Simulation summary

Crystal	System	Functional	Remark	Desorption energy of the etch product [eV]
amorphous HfO2 with 6.7 F per nm²	reaction HfBr4* → Hf vacancy + HfBr4(g) at a top Hf atom (originally bonded to 5 F and 1 O), 1.19 nm² cell	HSE06-D3(BJ)//r²SCAN+rVV10	not checked against measurements; a state may be metastable; one patch of a glass that a learned potential made; the surface is metastable, as it has a lower form	4.31
fluorinated wz-ZnO(10-10), 11.9 F nm⁻²	reaction ZnCl* + F* → Zn vacancy + ZnFCl(g) at a top Zn atom (originally bonded to 4 F and 1 O), cell area 1.34 nm²	r²SCAN+rVV10	not checked against measurements; the surface is metastable, as it has a lower form	2.68
(0001) surface of fluorinated α-Al2O3, 15.3 F atoms/nm²	reaction Al(CH3)* + 2 F* → Al vacancy + AlF2(CH3)(g) at a top Al atom (originally bonded to 3 O and 3 F), cell area 1.37 nm²	r²SCAN+rVV10	not checked against measurements	3.60
α-AlF3(11-20)	reaction Al(Me2amd)2* + F* → Al vacancy + AlF(Me2amd)2(g) (Me2amd = N,N'-dimethylacetamidinate) at a top Al atom (originally bonded to 5 F), 1.39 nm² cell	RPBE//r²SCAN+rVV10	not checked against measurements	1.56
amorphous form of GaF3	reaction Ga(CH3)3* → Ga vacancy + Ga(CH3)3(g) at a top Ga atom (originally bonded to 5 F), cell area 1.39 nm²	HSE06-D3(BJ)//r²SCAN+rVV10	not checked against measurements; a state may be metastable; one site of one small amorphous model	1.98
HfF4 (100) with one HfF4 unit added	reaction Hf(HCOO)* + 3 F* → HfF3(HCOO)(g) at the added Hf atom (originally bonded to 6 F), cell area 1.52 nm²	HSE06-D3(BJ)//r²SCAN+rVV10	not checked against measurements	2.37
β-ZrF4(100) with one added ZrF4 unit	reaction Zr(C2H5)2* + 2 F* → ZrF2(C2H5)2(g) at the added Zr atom (originally bonded to 6 F), 1.54 nm² cell	RPBE//r²SCAN+rVV10	not checked against measurements	-0.06
NiCl2(10-14) facet	reaction Ni(CO)2* + 2 Cl* → Ni vacancy + NiCl2(CO)2(g) at a top Ni atom (originally bonded to 5 Cl), cell area 1.44 nm²	HSE06-D3(BJ)//r²SCAN+rVV10	not checked against measurements	2.08
anatase TiO2(101) fluorinated to 10.3 F per nm²	reaction Ti* + 4 F* → Ti vacancy + TiF4(g) at a top Ti atom (originally bonded to 4 O and 2 F), cell area 1.16 nm²	r²SCAN+rVV10	not checked against measurements	3.58
LaF3(0001) facet	reaction La(OCH3)* + 2 F* → La vacancy + LaF2(OCH3)(g) at a top La atom (originally bonded to 9 F), cell area 1.33 nm²	rev-vdW-DF2//r²SCAN+rVV10	not checked against measurements	5.42
fluorinated (111) facet of bixbyite In2O3 carrying 3.4 F per square nanometre	reaction InI2* + F* → In vacancy + InFI2(g) at a top In atom (originally bonded to 3 O and 3 F), cell area 1.78 nm²	rev-vdW-DF2//r²SCAN+rVV10	not checked against measurements; a state may be metastable	4.58
fluorine-terminated m-ZrO2(-111) with a F surface density of 18.0 nm⁻²	reaction Zr(hfac)4* → Zr vacancy + Zr(hfac)4(g) at a top Zr atom (originally bonded to already come out onto the surface, 6.4 Å from its site, and has 6 F), surface: rebuilt, cell area: 1.33 nm²	rev-vdW-DF2//r²SCAN+rVV10	not checked against measurements; crowded by its periodic images; the surface has many rebuilt forms, and lower ones may exist; the surface is metastable, as it has a lower form	1.44